formula, space group, theory, density of states within about 0.2 eV of the Fermi energy [states/eV per atom]
cubic CaCu5, F-43m, WC, 0.509